We ran DFT-HSE06 on Al<sub>Zn</sub>-Li<sub>Zn</sub> in ZnGaInO<sub>4</sub> in P2/m, #10 (Ga and Zn ordered in rows, charge +1, spin 1/2, about C1 symmetry, nucleus: Zn with 4 O at 1.96 to 2.04 Å, 2.04 Å from the atom with the most spin) (remark: the isotropic part lacks core polarization) and found that its principal component of A(⁶⁷Zn) with the smallest absolute value is -12.6 MHz, its intermediate-magnitude principal value of the ⁶⁷Zn hyperfine tensor is -12.9 MHz and its ⁶⁷Zn A-tensor principal value (largest by magnitude) is -14.8 MHz.